compound & symmetry & system & method & remark & strain-induced change in total energy [meV/atom] & mean biaxial stress (tension positive) [GPa] \\
\hline
GeO8Ti3 & P3m1 & (11-20) in-plane biaxial strain of +2%, no out-of-plane cell relaxation & MACE-MPA-0 (machine-learned potential) & - & 10.02 & 3.242 \\
NaCl-type holmium arsenide & - & (110) plane strained biaxially by +3% & PET-OMat-S (machine-learned potential) & not the ground state & 19.68 & 4.187 \\